Q: What does r2SCAN ΔSCF on r2SCAN+rVV10 geometries give for a surface Ni atom (bonded to 4 Si, and to Cl of the adsorbate; 0.1 Å above the adsorbate-free surface's top heavy atom) beside intact adsorbed SiCl2 on bare Pnma-NiSi(010) (shortest cell edge along b) (areal coverage of 0.89 per square nanometer) (remark: its lab check passed, but had no case like this; the thin slab distorts; the surface is metastable, as it has a lower form; at best metastable, as a reacted form is lower)?
A: The E$_B$(Ni 2p3/2) − E$_B$(substrate Ni 2p3/2) is -0.91 eV, the initial-state component of the Ni 2p3/2 binding energy shift with respect to the substrate line is -0.91 eV and the Ni 2p3/2 XPS shift due to final-state effects, measured from the substrate's own peak is 0.00 eV.